Simulation summary

When Ti(CH₃CH(CH₃)O)(NH₃)* on N–Ti-terminated TiN(100) is calculated with rev-vdW-DF2, the smallest bond length between Ti of the adsorbate and N of the surface is 1.90 Å, the shortest Ti(adsorbate)–Ti(surface) bond length is 2.88 Å, the smallest bond length between O of the adsorbate and Ti of the surface is 2.17 Å, the C–C bond distance in the adsorbate is 1.52 Å, the internal Ti-O bond length of the adsorbate is 1.91 Å and the internal C-O bond length of the adsorbate is 1.43 Å.